Q: What does r2SCAN give for LaRh2Ga3 (P6/mmm) (remark: metallic, and in good metals electrons carry most of the heat)?
A: The bulk-to-shear modulus ratio is 4.26, the speed of sound (longitudinal) is 4.40 km s⁻¹, the shear-wave speed cs is 1.86 km s⁻¹, the average sound velocity is 2.10 km s⁻¹, the Debye temperature is 239 K and the minimum lattice thermal conductivity κ_min is 0.66 W/m-K.

Task: estimate the r2SCAN result for TaNi15Zn4 (P4/mmm).
Answer: (ρλ)_max (worst transport axis) 35.5 ×10⁻¹⁶ Ω m² and degree of spin polarization of the current 19 %

Task: estimate the r2SCAN result for MgPd2CuGa2 (P-3m1).
Answer: volume per atom 14.5 A^3/atom

Q: What does r2SCAN give for Ag2InF6 (P42/mnm, #136)?
A: The mean Ag spin magnetic moment including the spin polarization it induces is 0.50 μ_B.